Simulation summary

| formula | system | theory | remark | ²⁷Al Fermi contact coupling A_iso [MHz] | axial hyperfine coupling constant b of ²⁷Al with A∥ = a + 2b [MHz] |
|---|---|---|---|---|---|
| α-Al₂O₃ | indium replacing aluminum (In_Al), charge +1, spin 1/2, about C1 symmetry, nucleus: Al with 6 O at 1.85 to 1.97 Å, 3.23 Å from the atom with the most spin | HSE06 | the isotropic part lacks core polarization | -7.00 | 0.60 |
| wurtzite AlN | oxygen replacing nitrogen (O_N), charge 0, spin 1/2, about Cs symmetry, nucleus: Al with 3 N at 1.88 to 1.94 Å and 1 O at 2.03 Å, with the most spin, mean of 2 alike | PBEsol on HSE06 geometries | this charge is never the stable one; the isotropic part lacks core polarization | 188 | 12.8 |